{"formula": "TaSiC₂", "sg": "P3m1", "xc": "PBEsol", "average DOS within approximately ±0.2 eV of the Fermi level [states/eV per atom]": 0.484, "mean Fermi speed [10⁵ m/s]": 3.347}
{"formula": "TaNb₂CN₂(010) slab", "sg": "Immm", "case": "8.8 Å slab", "xc": "vdW-DF-cx", "average DOS within approximately ±0.2 eV of the Fermi level [states/eV per atom]": 0.473}
{"formula": "TaNbN2", "case": "(10-10) film, about 10 Å thick, with C for the outermost N", "xc": "PBEsol", "average DOS within approximately ±0.2 eV of the Fermi level [states/eV per atom]": 0.376}
{"formula": "TaWN₂(112̄0) slab", "sg": "P6̄m2", "case": "7.2 Å slab", "xc": "r2SCAN", "average DOS within approximately ±0.2 eV of the Fermi level [states/eV per atom]": 0.422}
{"formula": "MgCuAl2", "case": "(001) film, about 14 Å thick, with Ge for the outermost Al", "xc": "PBEsol", "average DOS within approximately ±0.2 eV of the Fermi level [states/eV per atom]": 0.305}
{"formula": "ordered Hf₀.₅Zr₀.₅As₂(100) slab", "sg": "Pmn2₁", "case": "3.7 Å slab", "xc": "vdW-DF-C09", "remark": "doubtful", "average DOS within approximately ±0.2 eV of the Fermi level [states/eV per atom]": 0.224}
{"formula": "IrPd₃(010) slab", "sg": "P2₁/m", "case": "5.8 Å slab", "xc": "LDA", "average DOS within approximately ±0.2 eV of the Fermi level [states/eV per atom]": 1.832}
{"formula": "LiAg(101̄0) slab", "sg": "P6₃/mmc", "case": "12.7 Å slab", "xc": "PBE", "average DOS within approximately ±0.2 eV of the Fermi level [states/eV per atom]": 0.361}
{"formula": "NbSnS₄", "sg": "P2/m", "case": "nanosheet, 2-layer stack", "xc": "r²SCAN+D3(BJ)", "average DOS within approximately ±0.2 eV of the Fermi level [states/eV per atom]": 0.423}
{"formula": "LaY", "sg": "R-3m", "case": "(10-10) surface, 7.4 Å film", "xc": "LDA (VWN)", "average DOS within approximately ±0.2 eV of the Fermi level [states/eV per atom]": 1.981}
{"formula": "WMoC(112̄0) slab", "sg": "R3m", "case": "7.5 Å slab", "xc": "optB88-vdW", "average DOS within approximately ±0.2 eV of the Fermi level [states/eV per atom]": 0.732}
{"formula": "TiGa₃(111) slab", "sg": "Pm3̄m", "case": "11.4 Å slab", "xc": "r2SCAN", "average DOS within approximately ±0.2 eV of the Fermi level [states/eV per atom]": 0.291}